First-principles data

r²SCAN gives a (001)-oriented surface of aluminum vanadium oxide Al₂V₂O₇ (space group C2/c, No. 15) (4.8 Å film) a mean distance to the nearest neighbour of 1.758 Å, a distance between the film's outermost nuclei of 3.938 Å and a shortest distance between two atoms of 1.730 Å. r²SCAN gives a (101)-oriented surface of hafnium tantalum silicide HfTa₄Si₃ (space group I4/mcm, No. 140) (4.5 Å film) a mean distance to the nearest neighbour of 2.604 Å, a distance between the film's outermost nuclei of 2.811 Å and a shortest distance between two atoms of 2.543 Å. HSE predicts that a (001)-oriented surface of copper tungsten oxide CuWO₄ (space group P2₁/c, No. 14) (5.3 Å film) (remark: not the ground state) has a mean distance to the nearest neighbour of 1.794 Å, a distance between the film's outermost nuclei of 5.313 Å and a shortest distance between two atoms of 1.768 Å. GGA-PBEsol predicts that a (010)-oriented surface of ErSeO₃Cl (space group Pnma, No. 62) (10.4 Å film) has a mean distance to the nearest neighbour of 1.952 Å, a distance between the film's outermost nuclei of 9.427 Å and a shortest distance between two atoms of 1.680 Å. GGA-PBEsol gives a (001)-oriented surface of barium gold bismuth selenide BaAuBiSe₃ (space group P2₁/m, No. 11) (9.1 Å film) a mean distance to the nearest neighbour of 2.787 Å, a distance between the film's outermost nuclei of 6.866 Å and a shortest distance between two atoms of 2.557 Å. GGA-PBEsol gives a (101̄0)-oriented surface of NaClF₂ (space group R3̄m, No. 166) (6.5 Å film) a mean distance to the nearest neighbour of 1.933 Å, a distance between the film's outermost nuclei of 5.821 Å and a shortest distance between two atoms of 1.806 Å. GGA-PBEsol predicts that a slab cut parallel to the (112̄0) plane of NiSnBi intermetallic (about 8 Å thick (on the ordered crystal's own axes), with In for the outermost Sn) has a mean distance to the nearest neighbour of 2.561 Å, a height between the outermost atoms of 6.546 Å and a distance from a replaced site to the nearest atom of the rest of the film of 2.596 Å. r²SCAN predicts that the (10-11) surface of La6Al7 (space group R-3m) (9.9 Å film) has a mean distance to the nearest neighbour of 3.008 Å, a distance between the film's outermost nuclei of 9.338 Å and a shortest distance between two atoms of 2.790 Å. r²SCAN predicts that the (010) surface of ScZr5N6 (space group C2/m) (4.8 Å film) has a mean distance to the nearest neighbour of 2.216 Å, a distance between the film's outermost nuclei of 3.078 Å and a shortest distance between two atoms of 2.203 Å. HSE predicts that the (001) surface of LaScO3 (space group P21/m) (6.4 Å film) has a mean distance to the nearest neighbour of 2.086 Å, a distance between the film's outermost nuclei of 4.562 Å and a shortest distance between two atoms of 2.003 Å. r²SCAN gives a (010)-oriented surface of bismuth antimonide Bi₅Sb₇ (space group Cm, No. 8) (19.9 Å film) a mean distance to the nearest neighbour of 2.909 Å, a distance between the film's outermost nuclei of 17.52 Å and a shortest distance between two atoms of 2.815 Å. r²SCAN gives a (010)-oriented surface of SrAg₂GaSn intermetallic (space group Imm2, No. 44) (6.7 Å film) a mean distance to the nearest neighbour of 2.788 Å, a distance between the film's outermost nuclei of 5.201 Å and a shortest distance between two atoms of 2.553 Å. r²SCAN predicts that a (110)-oriented surface of Mg₂ZrRh intermetallic (space group P4mm, No. 99) (9.2 Å film) has a mean distance to the nearest neighbour of 2.749 Å, a distance between the film's outermost nuclei of 6.997 Å and a shortest distance between two atoms of 2.530 Å. GGA-PBEsol predicts that a slab cut parallel to the (100) plane of indium aluminum oxide InAlO₃ (about 10 Å thick (on the ordered crystal's own axes), with S for the outermost O) has a mean distance to the nearest neighbour of 1.970 Å, a height between the outermost atoms of 11.00 Å and a distance from a replaced site to the nearest atom of the rest of the film of 2.359 Å. HSE gives the (11-20) surface of CsKZn2As2 (space group P-3m1) (8.4 Å film) a mean distance to the nearest neighbour of 2.704 Å, a distance between the film's outermost nuclei of 7.759 Å and a shortest distance between two atoms of 2.298 Å. GGA-PBEsol gives a (10-11) film of SiO2 (about 14 Å thick, with Se for the outermost O) a mean distance to the nearest neighbour of 1.671 Å, a height between the outermost atoms of 13.55 Å and a distance from a replaced site to the nearest atom of the rest of the film of 2.436 Å. HSE predicts that a (010)-oriented surface of lithium aluminum selenide LiAlSe₂ (space group Pna2₁, No. 33) (12.4 Å film) has a mean distance to the nearest neighbour of 2.386 Å, a distance between the film's outermost nuclei of 10.96 Å and a shortest distance between two atoms of 2.239 Å. r²SCAN gives a (110)-oriented surface of Y₄IrAg₃ intermetallic (space group P4/mmm, No. 123) (9.9 Å film) a mean distance to the nearest neighbour of 2.931 Å, a distance between the film's outermost nuclei of 7.792 Å and a shortest distance between two atoms of 2.755 Å. r²SCAN gives a (101)-oriented surface of Ba₂Sr₂Zn intermetallic (space group I4/mmm, No. 139) (12.1 Å film) a mean distance to the nearest neighbour of 3.538 Å, a distance between the film's outermost nuclei of 11.86 Å and a shortest distance between two atoms of 3.240 Å. r²SCAN predicts that a (100)-oriented surface of Ta₂MoGa₂ intermetallic (space group P4/mbm, No. 127) (10.0 Å film) has a mean distance to the nearest neighbour of 2.584 Å, a distance between the film's outermost nuclei of 9.127 Å and a shortest distance between two atoms of 2.466 Å. r²SCAN predicts that a (101̄0)-oriented surface of Mg₃Ru₂PtSn₃ intermetallic (space group P6̄2m, No. 189) (19.4 Å film) has a mean distance to the nearest neighbour of 2.684 Å, a distance between the film's outermost nuclei of 17.98 Å and a shortest distance between two atoms of 2.604 Å. r²SCAN predicts that a (100)-oriented surface of barium copper phosphide BaCu₂P₂ (space group P4/nmm, No. 129) (8.5 Å film) has a mean distance to the nearest neighbour of 2.475 Å, a distance between the film's outermost nuclei of 6.949 Å and a shortest distance between two atoms of 2.292 Å. r²SCAN gives a (010)-oriented surface of KCNSe (space group Pbcm, No. 57) (10.0 Å film) a mean distance to the nearest neighbour of 1.752 Å, a distance between the film's outermost nuclei of 9.166 Å and a shortest distance between two atoms of 1.177 Å. r²SCAN predicts that the (001) surface of NiSbS (space group P213) (8.8 Å film) has a mean distance to the nearest neighbour of 2.360 Å, a distance between the film's outermost nuclei of 7.527 Å and a shortest distance between two atoms of 2.251 Å.